Computed values

We ran LAK on r2SCAN geometries on an O atom (bonded to 1 In, 1 Ga and 2 Zn; 2.97 Å from the defect) at interstitial H (charge +1; as a hydroxyl; nearest metals Ga at 2.3 Å, Ga at 2.4 Å, Zn at 2.6 Å, Zn at 2.6 Å and Ga at 2.9 Å) in amorphous InGaZnO4 (remark: such values missed their lab check; a learned potential made the glass) and found that its quadrupole coupling C_Q of ¹⁷O is -2.35 MHz.